{"formula": "MoSi2", "sg": "I4/mmm", "case": "silicon-site ruthenium (Ru_{Si}), rich limits from the elemental reference phases or the onset of spontaneous vacancy formation, neglecting secondary compound phases", "xc": "optB86b-vdW on r2SCAN geometries", "remark": "not checked against measurements; may not be converged with the cell's size", "Ru impurity formation energy in the Mo-rich limit, referenced to bulk Ru [eV]": 2.62, "Ru impurity formation energy in the Si-rich limit, referenced to bulk Ru [eV]": 3.31}
{"formula": "Nb", "sg": "Im-3m", "case": "Mo on Nb's site", "xc": "optB86b-vdW on r2SCAN geometries", "remark": "not checked against measurements", "E_sol(Mo) vs. bulk Mo [eV]": -0.22}
{"formula": "additional niobium atom in the amorphous W2N matrix", "case": "inserted into the largest voids, then relaxed, average over sites", "xc": "PBEsol on r2SCAN geometries", "remark": "not checked against measurements; a learned potential made the glass; the glass settled further at some sites", "insertion energy relative to bulk Nb [eV]": -0.87}
{"formula": "Rh", "sg": "Fm-3m", "case": "chlorine at an interstitial site (Cl_{i}), most favorable site, Cl 6-fold coordinated to Rh, μ_Cl referenced to HCl consumed and H2 formed", "xc": "r2SCAN+rVV10 on rescaled r2SCAN geometries", "remark": "not checked against measurements; the small cell strains the interstitial, raising its energy", "energy of solution ΔE_sol (ZPE not included) [eV]": 6.22, "solution energy E_sol with r²SCAN ZPE [eV]": 6.24}
{"formula": "ZrN", "sg": "Fm-3m", "case": "Cu on N's site, rich limits set by the pure elements or spontaneous vacancies, ignoring other compounds", "xc": "optB86b-vdW on r2SCAN geometries", "remark": "not checked against measurements", "Cu impurity formation energy in the Zr-rich limit, referenced to bulk Cu [eV]": 2.29, "Cu impurity formation energy in the N-rich limit, referenced to bulk Cu [eV]": 5.11}
{"formula": "additional antimony atom in the amorphous Si2N2O matrix", "case": "charge state q = +3, electron chemical potential at midgap, average over the cells' most stable sites", "xc": "PBEsol on r2SCAN geometries", "remark": "not checked against measurements; a learned potential made the glass; the guest binds to a flaw of the glass in some cells; this method may prefer other sites", "insertion energy relative to bulk Sb [eV]": 5.48, "solution energy relative to a free Sb atom [eV]": 2.38}
{"formula": "Mg dissolved interstitially in a-SiCN:H with 39% H", "case": "charge state q = +1, electron chemical potential at midgap, average over the cells' most stable sites", "xc": "HSE06 on r2SCAN geometries", "remark": "not checked against measurements; the glass is a bond-switching model; charge or spin leaves the guest in some cells; the glass settled further in some cells", "solution energy relative to a free Mg atom [eV]": -0.29}
{"formula": "amorphous SiO2 of ordinary density, built by bond switching", "case": "one Ne atom, at one cell's lowest site, centred 3.11 Å from the nearest atom of the undisturbed glass, closest contact Ne to O 3.11 Å", "xc": "rev-vdW-DF2 on r2SCAN+rVV10 geometries", "remark": "not checked against measurements; the glass is a bond-switching model", "binding energy of the dissolved species in the host (free gas as zero, negative if bound) [eV]": -0.10}
{"formula": "Zr", "sg": "P63/mmc", "case": "ruthenium at an interstitial site (Ru_{i})", "xc": "RPBE on r2SCAN geometries", "remark": "not checked against measurements", "E_sol(Ru) vs. bulk Ru [eV]": 0.80}
{"formula": "TiN", "sg": "Fm-3m", "case": "nitrogen-site copper (Cu_{N})", "xc": "r²SCAN", "remark": "not checked against measurements", "defect formation energy of dissolved Cu, chemical potentials set by bulk Cu and N2 [eV]": 6.52}
{"formula": "additional gallium atom in the amorphous SiO2 matrix", "case": "charge state q = +3, electron chemical potential at midgap, average over the cells' most stable sites", "xc": "r2SCAN+rVV10 on r2SCAN geometries", "remark": "not checked against measurements; a learned potential made the glass", "insertion energy relative to bulk Ga [eV]": 6.26, "solution energy relative to a free Ga atom [eV]": 3.23}
{"formula": "additional aluminum atom in the amorphous Ta2N matrix", "case": "inserted into the largest voids, then relaxed, average over sites", "xc": "PBEsol on r2SCAN geometries", "remark": "not checked against measurements; a learned potential made the glass; the glass settled further at some sites", "insertion energy relative to bulk Al [eV]": -0.10}
{"formula": "Ru", "sg": "P63/mmc", "case": "F trapped at a vacancy, F next to 3 Ru, including the vacancy's formation, F taken from HF with release of H2", "xc": "PBEsol on rescaled r2SCAN geometries", "remark": "not checked against measurements", "energy of solution ΔE_sol (ZPE not included) [eV]": 4.90, "solution energy E_sol with r²SCAN ZPE [eV]": 4.83}
{"formula": "vitreous Zr2Al2O7", "case": "one H2O molecule, most stable location in one simulation box, center-to-nearest-atom distance in undisturbed glass: 2.08 Å, shortest contact: H···O 1.44 Å", "xc": "rev-vdW-DF2 on r2SCAN+rVV10 geometries", "remark": "not checked against measurements; a learned potential made the glass; for the intact gas, which may also react with the glass", "binding energy of the dissolved species in the host (free gas as zero, negative if bound) [eV]": -0.74}
{"formula": "Ta2C", "sg": "P-3m1", "case": "Cu on C's site", "xc": "RPBE on r2SCAN geometries", "remark": "not checked against measurements", "solution energy of Cu relative to bulk Cu and diamond [eV]": 5.84}
{"formula": "Ta2N", "sg": "P-31m", "case": "tantalum-site tin (Sn_{Ta}), rich limits from the elemental reference phases or the onset of spontaneous vacancy formation, neglecting secondary compound phases", "xc": "r²SCAN", "remark": "not checked against measurements", "Sn impurity formation energy in the Ta-rich limit, referenced to bulk Sn [eV]": 3.68, "Sn impurity formation energy in the N-rich limit, referenced to bulk Sn [eV]": 2.14}
{"formula": "single Rh atom inserted into an amorphous SiN:H network with 20 at.% H", "case": "charge state q = +3, electron chemical potential at midgap, average over the cells' most stable sites", "xc": "DD-PBE0 on r2SCAN geometries", "remark": "not checked against measurements; the glass is a bond-switching model; the glass settled further in some cells; the guest binds to a flaw of the glass in some cells", "solution energy relative to a free Rh atom [eV]": 1.36}
{"formula": "TiSi", "sg": "Pnma", "case": "B bound to the Ti vacancy, B next to 3 Si and 6 Ti, host Si displaced off the lattice sites, including the vacancy's formation, B taken from B2H6 with release of H2, removed Ti referred to the pure element", "xc": "r2SCAN+rVV10 on rescaled r2SCAN geometries", "remark": "not checked against measurements", "energy of solution ΔE_sol (ZPE not included) [eV]": 3.76, "solution energy E_sol with r²SCAN ZPE [eV]": 3.41}
{"formula": "ZrB2", "sg": "P6/mmm", "case": "H trapped at a vacancy of Zr, H next to 1 B, including the vacancy's formation, H taken from H2 gas, removed Zr referred to the pure element", "xc": "r²SCAN", "remark": "not checked against measurements", "energy of solution ΔE_sol (ZPE not included) [eV]": 5.48, "solution energy E_sol including zero-point energy [eV]": 5.57}
{"formula": "one extra Mg atom in phosphosilicate glass whose P:Si atomic ratio is 1:8", "case": "charge state q = +2, electron chemical potential at midgap, average over the cells' most stable sites", "xc": "r2SCAN+rVV10 on r2SCAN geometries", "remark": "not checked against measurements; the glass is a bond-switching model", "insertion energy relative to bulk Mg [eV]": -0.75, "solution energy relative to a free Mg atom [eV]": -2.56}
{"formula": "Si27C18O45H54 model of porous organosilicate glass (SiCOH) with two methyls for every three silicon atoms", "case": "one He atom, most stable location in one simulation box, center-to-nearest-atom distance in undisturbed glass: 2.83 Å, shortest contact: He···H 2.83 Å", "xc": "rev-vdW-DF2 on r2SCAN+rVV10 geometries", "remark": "not checked against measurements; the glass is a bond-switching model", "binding energy of the dissolved species in the host (free gas as zero, negative if bound) [eV]": -0.04}
{"formula": "an extra La atom in amorphous AlN", "case": "charge +3, Fermi level at mid-gap, mean over cells' lowest sites", "xc": "PBEsol on r2SCAN geometries", "remark": "not checked against measurements; a learned potential made the glass; the glass settled further in some cells", "insertion energy relative to bulk La [eV]": -0.20, "solution energy relative to a free La atom [eV]": -4.95}
{"formula": "an extra Cu atom in organosilicate glass (SiCOH) with two methyl groups to three Si", "case": "charge +1, Fermi level at mid-gap, mean over cells' lowest sites", "xc": "HSE06 on r2SCAN geometries", "remark": "not checked against measurements; the glass is a bond-switching model", "solution energy relative to a free Cu atom [eV]": -1.43}
{"formula": "Ir", "sg": "Fm-3m", "case": "He bound to a monovacancy, He coordinated by 12 Ir, vacancy formation energy included, referenced to He gas", "xc": "r2SCAN+rVV10 on rescaled r2SCAN geometries", "remark": "not checked against measurements", "energy of solution ΔE_sol (ZPE not included) [eV]": 3.32, "solution energy E_sol with r²SCAN ZPE [eV]": 3.42}